tetragonal SrTiO3(001) surface with SrO termination, bare to begin with, plus 9.9 adsorbed HBr per nm², removal of one surface atom as H2O(g), 1.21 nm² cell by RPBE//r2SCAN+rVV10 (remark: not checked against measurements; a lower structure may exist; a rebuilt layer, which a real surface needn't reach; an upper bound) => E_removal (easiest site found, any ligands from the surface) 0.97 eV
F-covered Si(111) at 15.6 F atoms/nm², starting from the clean (2×2) reconstruction with adatoms and rest atoms, removal of one surface atom as SiF3(g), 1.53 nm² cell by HSE06//r2SCAN+rVV10 (remark: not checked against measurements; a rebuilt layer, which a real surface needn't reach; an upper bound) => E_removal (easiest site found, any ligands from the surface) 2.75 eV
germanium (110), monolayer hydrogen-terminated (one H per top Ge atom), after 2.2 H per nm² are replaced by bromine, removal of one surface atom as GeBr(g), 1.36 nm² cell by r2SCAN+rVV10 (remark: not checked against measurements; an upper bound) => E_removal (easiest site found, any ligands from the surface) 4.62 eV
reconstructed clean C54-TiSi2(001) after adsorption of 7.7 S per nm², removal of one surface atom as Ti(g), 1.57 nm² cell by rev-vdW-DF2//r2SCAN+rVV10 (remark: not checked against measurements; a rebuilt layer, which a real surface needn't reach; an upper bound) => E_removal (easiest site found, any ligands from the surface) 7.21 eV
HF-covered rutile GeO2(110) (5.6 HF/nm², initially bare), removal of one surface atom as GeF4(g), 1.07 nm² cell by HSE06//r2SCAN+rVV10 (remark: not checked against measurements; an upper bound; sensitive to the slab's thickness) => E_removal (easiest site found, any ligands from the surface) 3.98 eV
surface-hydroxylated hexagonal La2O3(0001) with a rearranged, OH-bearing structure, after adsorption of 3.3 × 10¹⁴ HCl molecules/cm², removal of one surface atom as LaCl3(g), 1.20 nm² cell by r2SCAN+rVV10 (remark: not checked against measurements; a rebuilt layer, which a real surface needn't reach; an upper bound) => E_removal (easiest site found, any ligands from the surface) 6.57 eV
fluorinated m-ZrO2(001) [7.5 bridging F nm⁻², 0.9 O nm⁻² → 2 F each], removal of one surface atom as ZrF4(g), 1.07 nm² cell by r2SCAN+rVV10 (remark: not checked against measurements; a rebuilt layer, which a real surface needn't reach; an upper bound) => E_removal (easiest site found, any ligands from the surface) 5.08 eV
initially bare cubic TaN(100) after substitution of 1.3 N per nm², each by 2 O, removal of one surface atom as TaO2(g), 0.77 nm² cell by RPBE//r2SCAN+rVV10 (remark: not checked against measurements; a rebuilt layer, which a real surface needn't reach; an upper bound; r2SCAN+rVV10's magnetism here may be an artefact; the starting surface has a lower form) => E_removal (easiest site found, any ligands from the surface) 7.86 eV